DFT results

| compound | symmetry | system | functional | remark | result |
|---|---|---|---|---|---|
| monoclinic Al7BN8 | Cm | tungsten on the aluminum site, an ordered alloy, on the 4b site with 4 N neighbours at a mean 1.90 Å | r2SCAN | this charge state isn't settled | minimum W–N interatomic distance in charge state 0 1.99 Å; off-centre displacement of the W atom at charge 0 0.21 Å; minimum W–N interatomic distance in charge state -2 2.12 Å; off-centre displacement of the W atom at charge -2 0.34 Å |
| wurtzite GaN | - | tungsten on the gallium site | HSE06 | - | minimum W–N interatomic distance in charge state +3 1.86 Å; off-centre displacement of the W atom at charge +3 0.03 Å; minimum W–N interatomic distance in charge state +2 1.91 Å; off-centre displacement of the W atom at charge +2 0.07 Å; minimum W–N interatomic distance in charge state +1 1.97 Å; off-centre displacement of the W atom at charge +1 0.10 Å |
| cubic BN | F-43m | tungsten interstitial defect | r2SCAN | - | minimum W–N interatomic distance in charge state +3 1.85 Å; minimum W–N interatomic distance in charge state +2 1.88 Å; minimum W–B interatomic distance in charge state +1 1.89 Å; minimum W–B interatomic distance in charge state 0 1.90 Å; minimum W–B interatomic distance in charge state -2 1.89 Å |
| monoclinic InAl7N8 | Cm | tungsten on the aluminum site, an ordered alloy, on the 4b site with 4 N neighbours at a mean 1.90 Å | DD-RSH-CAM | - | minimum W–N interatomic distance in charge state +3 1.85 Å; off-centre displacement of the W atom at charge +3 0.04 Å; minimum W–N interatomic distance in charge state +2 1.89 Å; off-centre displacement of the W atom at charge +2 0.08 Å; minimum W–N interatomic distance in charge state +1 1.98 Å; off-centre displacement of the W atom at charge +1 0.16 Å |